Simulation summary

| formula | symmetry | method | result |
|---|---|---|---|
| ordered Ba0.5Sr0.5GaAl | P4mm | DFT-r2SCAN | nearest-neighbour bond length d(Ga–Al) 2.71 angstrom; nearest-neighbour bond length d(Sr–Ga) 3.27 angstrom; nearest-neighbour bond length d(Ba–Ga) 3.33 angstrom |
| Rh3PdGe2 | Pmc21 | DFT-r2SCAN | electric field gradient (EFG) Vzz at palladium nuclei -2.08 ×10²¹ V/m²; electric field gradient asymmetry η at the palladium nucleus 0.67; absolute value of eQV_zz/h at the palladium nucleus 33.3 MHz; frequency of the uppermost Pd NQR line 9.30 MHz |
| CaLaO4 | Cm | DFT-r2SCAN | VBM offset between the two spin channels 0.32 eV; CBM offset between the two spin channels 4.05 eV |
| VMgKBr6 | C2/c | r2SCAN+U+rVV10 | absolute value of eQV_zz/h at the magnesium nucleus 0.696 MHz; frequency of the uppermost Mg NQR line 0.197 MHz; electric field gradient (EFG) Vzz at vanadium nuclei 6.72 ×10²¹ V/m²; electric field gradient asymmetry η at the vanadium nucleus 0.67; absolute value of eQV_zz/h at the vanadium nucleus 8.44 MHz; frequency of the uppermost V NQR line 1.72 MHz |